First-principles data

Pt-Ag compound PtAg3 (Pm-3m), +2% strain along the [001] axis, no transverse cell relaxation
functional: DFT (r2SCAN)
wavenumber of the lowest-lying optical phonon at the Brillouin zone centre (negative if imaginary): 103.8 cm-1

Pt-Ni-Ga compound Pt2NiGa (P4/mmm), +2.25% shear, axes [001] and [100]
functional: MACE-MPA-0 (machine-learned potential)
remark: without LO-TO splitting
highest Γ-point phonon frequency: 209 cm-1

Ni2SnSb (nickel tin antimonide) (R-3m), in the unit cell of Au2SnSb
functional: hybrid DFT (HSE06)
density of electronic states g(E) within roughly 0.2 eV on either side of the Fermi level: 0.481 states/eV per atom
mean Fermi speed: 7.106 10⁵ m/s

VMoSi (vanadium molybdenum silicide) (Ima2)
functional: PET-MAD-S 1.6 (machine-learned potential)
wavenumber of the lowest-lying optical phonon at the Brillouin zone centre (negative if imaginary): 153.3 cm-1

Mo-Rh-Al compound MoRh2Al (P4/mmm)
functional: r2SCAN+rVV10
density of electronic states g(E) within roughly 0.2 eV on either side of the Fermi level: 0.340 states/eV per atom
mean Fermi speed: 5.734 10⁵ m/s

In2GaSb3 (indium gallium antimonide) (P3m1)
functional: DFT (r2SCAN)
wavenumber of the lowest-lying optical phonon at the Brillouin zone centre (negative if imaginary): 32.63 cm-1
Tr(κL)/3 at 300 K: 12.82 W/m·K
lattice thermal conductivity perpendicular to the c axis at 300 K: 13.19 W/m·K
c-axis phonon thermal conductivity κph at T = 300 K: 12.08 W/m·K
direction-averaged lattice contribution to the thermal conductivity at 300 K with every element isotopically pure: 12.93 W/m·K

Na5H4F (C2/m)
functional: DFT (r2SCAN)
average volume per atom: 13.4 A^3/atom

ordered ZnSe0.4Te0.6 (R3m)
functional: PET-OMAD-S+D3(BJ) (machine-learned potential)
average volume per atom: 24.8 A^3/atom